| formula | space group | case | functional | remark | result |
|---|---|---|---|---|---|
| KIn3Sb2Te2 | P-4m2 | - | PET-MAD-S 1.6 (machine-learned potential) | doubtful: the cell is unstable against strain in DFT | shear modulus (Hill average) 12.32 GPa; Young's modulus (Hill average) 32.42 GPa; elastic constant C11 54.85 GPa; elastic constant C12 9.13 GPa; elastic constant C13 22.15 GPa; elastic constant C33 48.36 GPa |
| GaAgAu4 | Cmmm, No. 65 | in the unit cell of Au4CuGa | MACE-MPA-0 (machine-learned potential) | - | shear modulus (Hill average) 18.73 GPa; Young's modulus (Hill average) 54.11 GPa; Poisson's ratio (Hill average) 0.445; longitudinal speed of sound in a polycrystal 3.429 km/s; transverse speed of sound in a polycrystal 1.082 km/s; elastic Debye temperature 143.5 K |
| Ni2RuTiSi5 | P3m1, No. 156 | - | PET-OMat-S (machine-learned potential) | - | shear modulus (Hill average) 55.77 GPa; Young's modulus (Hill average) 149.2 GPa; elastic constant C11 217.8 GPa; elastic constant C12 116.5 GPa; elastic constant C13 116.5 GPa; elastic constant C33 242.5 GPa |
| GeN | Pnnm, No. 58 | - | PBEsol | - | shear modulus (Hill average) 56.78 GPa; Young's modulus (Hill average) 135.1 GPa; Poisson's ratio (Hill average) 0.190; longitudinal speed of sound in a polycrystal 5.494 km/s; transverse speed of sound in a polycrystal 3.400 km/s |